{"formula": "RbAuSn3 (100) surface", "sg": "No. 107", "xc": "r2SCAN meta-GGA", "work function [eV]": 3.6}
{"formula": "Heusler Ni2NbGa", "sg": "Fm-3m", "case": "(311) surface, no spin", "xc": "DFT (PBEsol)", "work function [eV]": 4.5}
{"formula": "Sc3TiNi4", "sg": "P4/mmm", "case": "(103) surface, no spin", "xc": "r2SCAN meta-GGA", "work function [eV]": 3.6}
{"formula": "Hf3ZnN (011) surface", "sg": "No. 63", "xc": "r2SCAN meta-GGA", "work function [eV]": 3.7}
{"formula": "Hf4ZrC4 (001) surface", "sg": "No. 87", "xc": "r2SCAN meta-GGA", "work function [eV]": 3.5}
{"formula": "Sc6Pt5Ag (015) surface", "sg": "No. 71", "xc": "r2SCAN meta-GGA", "work function [eV]": 3.3}
{"formula": "TmFe3Si2 (21-30) surface", "sg": "No. 191", "xc": "r2SCAN meta-GGA", "work function [eV]": 3.7}
{"formula": "Hf3Se", "sg": "Cmcm", "case": "(010) surface", "xc": "r2SCAN+rVV10", "work function [eV]": 4.0}
{"formula": "Ti3Mn2Rh (01-14) surface", "sg": "No. 164", "xc": "r2SCAN meta-GGA", "work function [eV]": 3.7}
{"formula": "Y2Zn5Si (001) surface", "sg": "No. 11", "xc": "r2SCAN+rVV10", "work function [eV]": 3.9}
{"formula": "Ti4InN (100) surface", "sg": "No. 12", "xc": "r2SCAN meta-GGA", "work function [eV]": 3.5}
{"formula": "Cr2B3 (151) surface", "sg": "No. 63", "xc": "r2SCAN meta-GGA", "work function [eV]": 4.6}
{"formula": "GeTe2 (213) surface", "sg": "No. 140", "xc": "r2SCAN+rVV10", "work function [eV]": 4.9}
{"formula": "CsCl-type TmCd (111) surface", "xc": "r2SCAN meta-GGA", "work function [eV]": 3.4}
{"formula": "ScTi2PN (130) surface", "sg": "No. 63", "xc": "r2SCAN meta-GGA", "work function [eV]": 3.5}
{"formula": "La2Cu2Ag (111) surface", "sg": "No. 65", "xc": "DFT-LDA", "work function [eV]": 3.3}
{"formula": "TbHf2Co9", "sg": "R-3m", "case": "(01-15) surface", "xc": "r2SCAN meta-GGA", "work function [eV]": 3.9}
{"formula": "Li4YAs2", "sg": "R-3m", "case": "(10-11) surface", "xc": "r2SCAN meta-GGA", "work function [eV]": 1.7}
{"formula": "BaPt5 (20-21) surface", "sg": "No. 191", "xc": "r2SCAN meta-GGA", "work function [eV]": 4.0}
{"formula": "Ti2ZnAl", "sg": "P4/mmm", "case": "(102) surface", "xc": "DFT (PBEsol)", "work function [eV]": 4.4}
{"formula": "ZrPdSb", "sg": "Pnma", "case": "(112) surface", "xc": "r2SCAN meta-GGA", "work function [eV]": 4.4}
{"formula": "L12 Pd3Sn (110) surface", "xc": "r2SCAN meta-GGA", "work function [eV]": 4.6}
{"formula": "Sr2Ca2In2N", "sg": "I41/amd", "case": "(101) surface", "xc": "r2SCAN meta-GGA", "work function [eV]": 2.5}
{"formula": "Zr5Sn4 (10-11) surface", "sg": "No. 193", "xc": "r2SCAN meta-GGA", "work function [eV]": 3.9}